[DFT (r2SCAN)] In2Zn2CdO6 in R3m, rhombohedral, -1.5% biaxial strain in the (11-20) plane: wavenumber of the lowest-lying optical phonon at the Brillouin zone centre (negative if imaginary) = 39.47 cm-1
[PET-OMat-S (machine-learned potential)] BeHgMnSe3 in Imm2 (remark: not the ground state): wavenumber of the lowest-lying optical phonon at the Brillouin zone centre (negative if imaginary) = 31.39 cm-1